DFT results

DFT-PBEsol run on Sr₂PdO₃ (Immm), (010) surface plane, t_film = 7.9 Å finished: γ_surf = 1.2 J m-2
DFT-r2SCAN run on ferroelectric LiNbO3 (R3c), (11-20) surface, 5.1 Å film (remark: doubtful: it includes the strain energy of another functional's geometry) finished: γ_surf = 1.0 J m-2
PW91 run on TiNbRu₂ (P4/mmm), (110) surface plane, t_film = 4.3 Å (remark: doubtful: it includes the strain energy of another functional's geometry) finished: γ_surf = 2.1 J m-2
DFT-r2SCAN run on NiRu (P4/mmm), (110) surface plane, t_film = 10.9 Å (remark: doubtful: it includes the strain energy of another functional's geometry) finished: γ_surf = 2.8 J m-2
EAM (force field) run on WMo (Cmme), (110) surface plane, t_film = 5.1 Å finished: γ_surf = 2.8 J m-2
revTPSS run on rutile SnO2 (P42/mnm), (001) surface, 6.4 Å film (remark: doubtful: it includes the strain energy of another functional's geometry) finished: γ_surf = 1.9 J m-2
DFT-r2SCAN run on Zr₂CN (P4/mmm), (110) surface plane, t_film = 11.5 Å finished: γ_surf = 1.6 J m-2
DFT-PBE run on Ta2W2Mo (Fmm2), (010) surface, 6.8 Å film (remark: doubtful: it includes the strain energy of another functional's geometry) finished: γ_surf = 2.9 J m-2